Crystal, Space group, Theory, Result
Sr₂SCl₂, R-3m, vdW-DF-cx, computed band gap 3.93 eV
Cu₅Ge, P2/m, r2SCAN, unit-cell edge length a 3.677 Å; b lattice parameter 3.692 Å; c 5.629 Å; density ρ 8.973 g cm⁻³; mean nearest-neighbour (NN) spacing 2.534 Å; avg. distance from Ge to its 12 NNs 2.580 Å